Crystal; Space group; Case; Theory; Result
MgCN2(11-20) slab; R-3m, #166; d_slab = 6.5 Å; PET-OMat-S (machine-learned potential); surface energy 0.63 J/m²
gallium aluminum nitride GaAl2N3; C2/m, #12; (100) facet, d_slab = 18.5 Å; hybrid DFT (HSE06); conduction band minimum below the vacuum level 2.06 eV